Simulation summary

r²SCAN+rVV10 gives the etch step (*O)2Si(CH3)2 + HF(g) → (*O)2SiF(CH3) + CH4(g) (HF replacing CH3) on amorphous SiO2 with 4.1 Si-CH3 per nm² (at the Si that starts bonded to O at 1.64, O at 1.65, C at 1.84 and C at 1.85 Å, whose 1.84 Å bond breaks, 1.45 nm² cell) (remark: one patch of a glass that a learned potential made; one site of one small amorphous model) a zero-point energy correction to the barrier relative to the adsorbed reactant of -0.06 eV, a change in zero-point energy from the separated reactants to the transition state of 0.01 eV and a change in zero-point energy upon adsorption, before reaction of 0.06 eV. ωB97M-V/SMD//B3LYP-D4 gives the wet-etch reaction in which aqueous F⁻ breaks the Ge-H bond of a GeH(SiH$_{3}$)$_{2}$-H cluster modeling SiGe (3 additional explicit water molecules, 1 M etchant, direct pathway without an adduct, not the lowest path found) (remark: this method missed its lab check; ωB97M-V's barriers for Ge and SiGe are far above those from measured etch rates) a Gibbs energy of activation at 25 °C taken as the largest increase from the reactants or any preceding minimum of 184.0 kJ mol⁻¹. rev-vdW-DF2//r²SCAN+rVV10 predicts that the etch step *WF4 + *F → WF5(g) (the W is an adatom, and takes F from the terrace) on W(110) with 8.0 F per nm² on its terrace (1.13 nm² cell) (remark: not checked against measurements; the open-shell product is less sure) has an E$_{rxn}$ to the isolated products of 3.77 eV and a desorption energy of the gaseous reaction product of 3.14 eV. optB88-vdW//rev-vdW-DF2 predicts that a NiSi(111) slab (space group No. 62) (outer planes as cut: Ni/Si/Ni/Ni at depths of 0.0/0.2/1.0/1.2 Å, axes: 5.2 × 3.4 × 5.6 Å) (remark: not checked against measurements; the surface reconstructs far from this termination) has a work function φ of 4.95 eV. In the lab, NiSi (Pnma) shows a work function of 4.82 eV. r2SCAN gives Si-terminated MnP-type NiSi(001) under a thin melt-quenched Al2O3 layer (49 at./nm² overlayer, 2-sample average, terminating plane 0.59 Å above the next (Ni) plane as cut, in-plane cell area 103 Å²) (remark: a learned potential made the layer; the bare face reconstructs in this cell) a mean Ni-Al bond length between added atoms and substrate of 2.54 angstrom, a mean Si-Al bond length between added atoms and substrate of 2.69 angstrom and a mean Si-O bond length between added atoms and substrate of 1.69 angstrom. HSE06 on r²SCAN geometries predicts that a Ga atom (bonded to 5 O; to 4 O without the defect; 3.71 Å from the defect) at an O vacancy holding two H (charge 0; as two H on metals; the missing O was bonded to 2 In and 1 Zn; nearest metals In at 2.0 Å, In at 2.1 Å, Zn at 2.2 Å, Ga at 2.9 Å and Zn at 3.3 Å) in amorphous phase of InGaZnO$_{4}$ (3 K/ps quench) (remark: such values missed their lab check; a learned potential made the glass) has a NQCC C_Q for Ga-71 of -17.9 MHz. r²SCAN-D4//PBE0-D3(BJ) gives the gas-phase reaction Hf(NHtBu)(OMe)3 → Hf(NH2)(OMe)3 + Me2C=CH2 (remark: not checked against measurements) a Δ‡H at 298 K (one step) of 277.9 kJ mol⁻¹. r2SCAN predicts that phosphorus at the oxygen position in HfO$_{2}$ (space group No. 29) (substitutional site 4a, first coordination shell 3 × Hf and 1 × O, average site-to-neighbour distance 2.21 Å) has a nearest-neighbour distance d$_{NN}$ of P (neighbour: O), charge +7 of 1.67 angstrom, a P dopant offset from the lattice site at q = +7 of 1.72 angstrom, a nearest-neighbour distance d$_{NN}$ of P (neighbour: O), charge +3 of 1.65 angstrom, a P dopant offset from the lattice site at q = +3 of 1.14 angstrom, a nearest-neighbour distance d$_{NN}$ of P (neighbour: O), charge +1 of 1.75 angstrom and a P dopant offset from the lattice site at q = +1 of 0.68 angstrom. PBEsol ΔSCF on r²SCAN+rVV10 geometries gives a C atom (bonded to 3 H and B; C-B 1.61 Å; one of 2 alike) of intact adsorbed BMe3 on Ru(0001), with a quarter layer of O in hcp hollows (2×2) (coverage 0.99 per nm²) (remark: its lab check passed, but had no case like this) a binding energy of the C 1s photoemission line (zero at the Fermi level, calibrated using one measured line) of 282.49 eV. r²SCAN+rVV10 predicts that a full inhibitor layer of pentanenitrile (bound by BuCN → C5H8N* + ½ H2) on bare Cu(111) surface (6.1 molecules per nm² in a 1.48 nm² surface cell) (remark: the full layer is unfavourable at 200 °C and 100 Pa; this layer may not form) has a widest opening diameter with the most weakly bound molecule removed of 1.6 angstrom, a fractional coverage based on van der Waals radii of 1, a largest opening diameter of 0.0 angstrom and an average adsorbate height above the surface (to the top atom of each molecule) of 8.2 angstrom. binary-encounter-Bethe (BEB) theory on Hartree-Fock orbitals with an ωB97M-V threshold predicts that gaseous PhSH (name: benzenethiol) (remark: not checked against measurements) has a Maxwellian electron-impact ionization rate coefficient at T$_{e}$ = 2 eV of 6.9e-16 m³/s, a Maxwellian electron-impact ionization rate coefficient at T$_{e}$ = 3 eV of 4.5e-15 m³/s, a Maxwellian electron-impact ionization rate coefficient at T$_{e}$ = 5 eV of 2.5e-14 m³/s and a Maxwellian electron-impact ionization rate coefficient at T$_{e}$ = 10 eV of 1.2e-13 m³/s. PBEsol + Boltzmann transport with a constant mean free path predicts that Au$_{7}$Ge$_{2}$K$_{4}$ (space group No. 166) (r2SCAN-optimized geometry) (remark: not checked against measurements) has a transverse orbital magnetoresistance Δρ/ρ at Bλ = 100 T nm (averaged over three axes) of 2.2 %, a transverse orbital magnetoresistance Δρ/ρ at Bλ = 1000 T nm (averaged over three axes) of 49 %, a longitudinal orbital magnetoresistance Δρ/ρ at Bℓ = 100 T nm, averaged over three axes of 1.3 % and a longitudinal orbital magnetoresistance Δρ/ρ at Bℓ = 1000 T nm, averaged over three axes of 34 %.